At the r²SCAN level, the delafossite CuLaO2 (11-20) surface (space group R-3m) (7.7 Å film) shows a calculated E_g of 2.35 eV.
According to HSE, an atomically thin sheet of HfSSe has a calculated E_g of 1.44 eV.
At the HSEsol level, the Cd2SeTe (11-20) surface (space group P3m1) (9.1 Å film) shows a calculated E_g of 2.20 eV.
At the PBE0@PBE level, the CdTe2Zn (110) surface (space group I-42d) (4.5 Å film) shows a calculated E_g of 3.62 eV.